Calculated properties

CsAg5Te3 (space group P42/mnm, no. 136) / r2SCAN+rVV10 shifted to the HSE06 gap / theoretical offset of the absorption onset above the band gap 0.26 eV / E_onset (direct absorption, α = 10/μm) 1.98 eV / direct contribution to the absorption coefficient at 589 nm 13 per μm / ideal PCE at 0.5 μm absorber thickness (direct transitions only) 13.6 %
Ac2H2TeSe (space group P-3m1, no. 164) / r²SCAN / zz component of the Te electric-field-gradient tensor in its principal axis system 7.66 ×10²¹ V/m² / (V_xx − V_yy)/V_zz at the Te site 0.00 / zz component of the Se electric-field-gradient tensor in its principal axis system 1.93 ×10²¹ V/m² / (V_xx − V_yy)/V_zz at the Se site 0.00
Fe2Co2Ni (space group I4/mmm) / r²SCAN / minimum Fe–Co interatomic distance 2.41 Å / minimum Fe–Ni interatomic distance 2.47 Å
Na2MnIn2O6 (space group C2/m, no. 12) / r2SCAN+U / electron DOS mass m_de 5.9 m_0 / conduction-band effective DOS at room temperature 3.6e+20 cm^-3 / splitting between the lowest CB and the next like-spin CB 0.15 eV / effective mass of holes 4.4 m_0 / valence-band density-of-states effective mass 5.8 m_0 / effective valence band density of states (300 K) 3.5e+20 cm^-3
C2H6ONCl (space group P21/m, no. 11) / r2SCAN+rVV10 / convex hull distance ΔE_hull 119 meV per atom / crystal binding energy relative to isolated atoms 4.05 eV atom⁻¹ / density 1.49 g/cm³
Zr7Rh2Pt2 (space group Imm2, no. 44) / r²SCAN / zirconium 4d density of states at the Fermi energy per eV per zirconium atom 1.02 / rhodium 4d density of states at the Fermi energy per eV per rhodium atom 0.27 / platinum 5d density of states at the Fermi energy per eV per platinum atom 0.21
Ba3Pt2Sn4 (space group C2/m, no. 12) / r²SCAN / minimum Pt–Sn interatomic distance 2.63 Å / minimum Ba–Sn interatomic distance 3.60 Å
CaPdAl9 (space group P63/mmc, no. 194) / r²SCAN / spectral width of the hyperbolic regime 0.00 eV / interband ε_2 averaged over 800–2500 nm 63
RbTlCuI3 (space group Cmcm, no. 63) / r2SCAN+rVV10 / minimum Cu–I interatomic distance 2.61 Å / minimum Tl–I interatomic distance 3.39 Å / minimum Rb–I interatomic distance 3.61 Å
Sn4As3Se (space group Cmmm, no. 65) / r2SCAN+rVV10 / ΔE_f -0.16 eV atom⁻¹
Pd2GaAl2 (space group P-3m1, no. 164) / r²SCAN / minimum Pd–Al interatomic distance 2.51 Å / minimum Pd–Ga interatomic distance 2.57 Å
RbYSe2 (space group P63/mmc) / r2SCAN+rVV10 / electron DOS mass m_de 1.4 m_0 / conduction-band effective DOS at room temperature 4e+19 cm^-3 / splitting between the lowest and second-lowest conduction bands 0.20 eV / effective mass of holes 0.89 m_0 / valence-band density-of-states effective mass 2.9 m_0 / effective valence band density of states (300 K) 1.2e+20 cm^-3